Simulation summary

Calculations on the reaction acac* + HI* → Hacac* + I* on Rh(111) (Hacac: acetylacetone (enol), acac: acetylacetonate) with harmonic transition-state theory on optB88-vdW//rev-vdW-DF2 (remark: the same calculation in rev-vdW-DF2 missed its lab check on barriers; no saddle, as the path falls straight to the products) yield a log₁₀(k_1/s⁻¹), forward step, per site with θ = 1 for each adsorbed reactant, T = 200 °C of 12.9, a log₁₀(k_1/s⁻¹), forward step, per site with θ = 1 for each adsorbed reactant, T = 300 °C of 12.8, a log₁₀(k_1/s⁻¹), forward step, per site with θ = 1 for each adsorbed reactant, T = 400 °C of 12.7 and a log10 of the site-normalized backward rate constant in s⁻¹ at unit coverages, 300 °C of -0.5.